Calculated properties

| compound | symmetry | case | method | vacuum work function [eV] |
|---|---|---|---|---|
| TiCoPtZn | F-43m | (111) facet, Co termination above Ti | DFT-r2SCAN | 4.06 |
| HoNi2Ge2 | I4/mmm | (001) facet, Ho termination above Ge | DFT-r2SCAN | 2.88 |
| GdAu2Si2 | I4/mmm | (001) facet, Si termination above Gd | DFT-r2SCAN | 4.96 |
| Ti3W | P21/m | (20-3) facet, Ti3W termination above Ti3W | DFT-r2SCAN | 4.50 |
| TiS | P63/mmc | (10-11) surface, ending in Ti over S | DFT-r2SCAN | 3.20 |
| IrPt3Si4 | Pm | (100) facet, Si termination above 2 Pt | DFT-r2SCAN | 5.10 |
| ScZr5N4 | C2/m | (001) surface, ending in Zr over N and Zr | DFT-r2SCAN | 3.78 |
| Nb2RuPtSn2 | I-42d | (101) facet, a half-occupied layer of Pt termination above NbSn and Pt | DFT-r2SCAN | 4.39 |
| L12 Ni3Sn | - | (100) facet, 2 Ni termination above NiSn | DFT-r2SCAN | 4.76 |
| Ba12V4O19 | C2/m | (110) facet, Ba2O (out of Ba4O) termination above 2 O | DFT-r2SCAN | 2.14 |
| FePd7 | I4/mmm | (101) facet, Pd termination above Pd, Pd, Pd, Pd and Fe | DFT-r2SCAN | 4.82 |
| scandium monotelluride | P63/mmc | (0001) facet, a half-occupied layer of Te termination above Sc | DFT-r2SCAN | 4.29 |